According to r2SCAN meta-GGA, tungsten substituting for niobium in CuAu-type NbIr (6.25% W) has an a of 2.856 angstrom, a cell length c of 3.871 angstrom, a ⟨d_NN⟩ (dopant site, 12-fold coordination) of 2.773 angstrom and a volumetric strain based on volume per atom of -0.323 %.
According to DFT (PBEsol), Mn2 Ni1 Te4 (space group I41/amd) has an a of 7.594 angstrom and a cell length c of 10.72 angstrom.
At the DFT (PBEsol) level, antimony substituting for arsenic (site 2 of 3) in As4 Ca2 Ni3 Ti1 (space group C222) (1 in 12) shows an a of 5.801 angstrom, a unit-cell edge length b of 5.809 angstrom, a cell length c of 10.07 angstrom, a ⟨d_NN⟩ (dopant site, 4-fold coordination) of 2.479 angstrom and a volumetric strain based on volume per atom of 1.648 %.
According to HSE06+D3, Hf1 S8 Ti2 Zr1 (space group C2/m) has an a of 13.29 angstrom, a unit-cell edge length b of 3.519 angstrom, a cell length c of 12.19 angstrom, a density ρ of 4.069 g cm⁻³, a ⟨d_NN⟩ of 2.444 angstrom and a conventional-cell β of 117.1 degrees.
According to r2SCAN meta-GGA, ZrNb2N3 (space group P-6m2) has an a of 3.029 angstrom and a cell length c of 16.72 angstrom.
According to DFT (PBEsol), a (100) film of YZrGe (about 8 Å thick (on the ordered crystal's own axes)) has an a of 4.133 angstrom, a unit-cell edge length b of 7.856 angstrom, a ⟨d_NN⟩ of 2.841 angstrom and a vertical distance between the top and bottom atoms of 6.234 angstrom.
At the DFT (PBEsol) level, Ba3 Ca1 Ni1 (space group R-3m) shows an a of 8.553 angstrom and a cell length c of 10.45 angstrom.
At the r2SCAN meta-GGA level, W substituting for Zr (site 1 of 2) in Zr3Ti2N5 (space group C2/m) (1 in 15) shows an a of 5.452 angstrom, a unit-cell edge length b of 15.71 angstrom, a cell length c of 3.138 angstrom, a ⟨d_NN⟩ (dopant site, 6-fold coordination) of 2.228 angstrom and a volumetric strain based on volume per atom of -0.801 %.